Computed values

Task: estimate the vdW-DF3-opt2 result for ScIn2AlN4 (space group No. 160).
Answer: electron band mass 0.37 m_0